Simulation summary

- spinel Al2CdSe4: DFT (PBE) (remark: doubtful) static dielectric constant ε0 13.5
- rock-salt MgO, biaxial ε∥ = +2%, (001) plane: DFT (PBEsol) static dielectric constant ε0 11.4 [measured: unstrained MgO (periclase, Fm-3m): static permittivity = 9.8]
- tetragonal magnesium titanium oxide MgTiO3 [No. 99], in the unit cell of MgHfO3: DFT (LDA) static dielectric constant ε0 15.6 [measured: unstrained MgTiO3 (R-3): static permittivity = 16]
- trigonal strontium cerium oxide SrCeO3 [No. 156], biaxial ε∥ = +1.6%, (0001) plane: DFT (PBE) static dielectric constant ε0 33.6
- tetragonal BaFCl [No. 129], (100) in-plane biaxial strain of -1.5%, no out-of-plane cell relaxation: DFT (PBEsol) static dielectric constant ε0 8.2
- GaAl2Sb3 [Imm2], +0.75% uniaxial strain along [010]: DFT (PBEsol) (remark: doubtful) static dielectric constant ε0 15.4
- WS2 [P63/mmc], +2% biaxial strain in the (0001) plane: PBE+D3(BJ) static dielectric constant ε0 11.9
- orthorhombic lead titanium oxide PbTiO3 [No. 38]: DFT (PBEsol) (remark: doubtful) static dielectric constant ε0 201.4 [measured: PbTiO3 (tetragonal perovskite, P4mm): static permittivity = 200 (298 K)]
- In2AlN3 [P-3m1], at 4 GPa: DFT (PBE) (remark: doubtful) static dielectric constant ε0 33.8
- orthorhombic BiSeCl [No. 62], under 1.5 GPa: DFT (PBE) static dielectric constant ε0 21.8
- cubic thallium niobium selenide Tl3NbSe4 [No. 217]: DFT (PBE) static dielectric constant ε0 22.0
- tetragonal beryllium zinc selenide BeZnSe2 [No. 122]: DFT (PBE) static dielectric constant ε0 9.4
- orthorhombic TiSiO4 [No. 65]: DFT (LDA) (remark: doubtful) static dielectric constant ε0 64.5 [measured: Ti0.5Si0.5O2 (alloy): static permittivity = 23 (sol-gel film calcined at 600 C, 0.5 kHz to 13 MHz, approximate)]
- tetragonal strontium copper oxide SrCu2O2 [No. 141]: DFT (PBE) static dielectric constant ε0 15.8
- YScSi2O7 [C2], +2.4% biaxial strain in the (001) plane: DFT (PBEsol) static dielectric constant ε0 10.9
- monoclinic Ge2SSe3 [No. 5], uniaxial strain ε = -1.6% along [001]: DFT (r2SCAN) static dielectric constant ε0 9.1